Computed values

HgCdS2 (No. 31) was studied in DFT (r2SCAN) (remark: doubtful: two programs disagree under PBEsol), where its direction-averaged lattice contribution to the thermal conductivity at 300 K equals 1.058 W m-1 K-1 and its κ_l,avg (300 K, no isotope scattering) equals 1.065 W m-1 K-1.